Calculations on the C-N pair (CO–NO) in α-Al₂O₃ (space group R3̄c) (charge 0, spin 1/2, about C1 symmetry, nucleus: Al with 5 O at 1.86 to 2.02 Å and 1 C at 1.94 Å, 1.94 Å from the atom with the most spin) with HSE (remark: the isotropic part lacks core polarization) yield a principal ²⁷Al hyperfine coupling of smallest magnitude of -25.5 MHz, an intermediate-magnitude principal component of A(²⁷Al) of -29.6 MHz and a largest-magnitude principal value of the ²⁷Al hyperfine tensor of -30.8 MHz. With DFT-LDA, we obtain for Ce-doped polar orthorhombic HfO₂ (Pca2₁) with Ce on 6.25% of cation sites ((001) film, in-plane biaxial strain +3%, a single quasi-random Hf₃₀Ce₂O₆₄ configuration) (remark: not checked against measurements) a computed energy gap (counting any defect levels) of 2.00 eV. Calculations on an O atom (bonded to 1 In, 1 Ga and 1 Zn; 2.52 Å from the defect) at interstitial H (charge -1; as H on metal; nearest metals Ga at 1.6 Å, Ga at 1.8 Å, Ga at 2.6 Å, Zn at 2.7 Å and Zn at 3.4 Å) in amorphous InGaZnO4 of low density (5.24 g/cm³) with HSE06 on r2SCAN geometries (remark: such values missed their lab check; a learned potential made the glass; usually not the lowest form at this charge) yield a NQCC C_Q for ¹⁷O of 4.60 MHz. Calculations on dissociative ionization of gaseous Nb(OH) by electron impact yielding Nb⁺ + OH + 2 e⁻ with CCSD(T)//ωB97X-D3(BJ) (remark: not checked against measurements; an atom's spin-orbit lowering may be too small) yield a thermodynamic threshold (T = 0 K) of 11.55 eV.